Computed values

[hybrid DFT (HSE06)] NbS3-I (space group P-1), nitrogen incorporated on the sulfur sublattice (NS), site 2i at 0.04 0.13 0.84: ε(+1/0) − E_v = 0.37 eV, E_c − ε(+1/0) = 0.72 eV, ε(0/-1) − E_v = 0.85 eV, E_c − ε(0/-1) = 0.24 eV
[hybrid DFT (HSE06)] alpha-quartz GeO2 (space group P3121), Y on Ge's site (remark: Y_Ge can rearrange into a lower defect): ε(0/-1) − E_v = 1.75 eV, E_c − ε(0/-1) = 3.72 eV
[r²SCAN with HSE06 band edges] ScO2 (space group C2/m), carbon incorporated on the oxygen sublattice (CO), site 4i at 0.4 0 0.55: ε(+2/+1) − E_v = 0.95 eV, E_c − ε(+2/+1) = 4.36 eV
[r²SCAN with HSE06 band edges] Cu3PSe4 (space group I-42m), interstitial H: ε(+1/-1) − E_v = 0.47 eV, E_c − ε(+1/-1) = 0.48 eV